According to r2SCAN, LiCa2Cd2Tl (space group Cmcm) has a magnetic moment of 0.00 μ_B/atom.
At the r2SCAN level, LaCoSn (space group Pnma) shows a magnetic moment of 0.00 μ_B/atom.